{"formula": "β-Si3N4", "sg": "P63/m", "case": "Sb substituting for Si, 1 in 12", "xc": "HSE03", "remark": "doubtful", "net magnetic moment of the simulation cell (spin only) [μ_B]": 0.000, "maximum spin magnetic moment on a single atom [μ_B]": 0.000}
{"formula": "ScSbSeTe2", "sg": "Cm", "case": "Pb incorporated on the Sc sublattice (PbSc) (9-fold site), substitution level 1/6", "xc": "LDA", "remark": "doubtful", "net magnetic moment of the simulation cell (spin only) [μ_B]": 0.070, "maximum spin magnetic moment on a single atom [μ_B]": 0.012}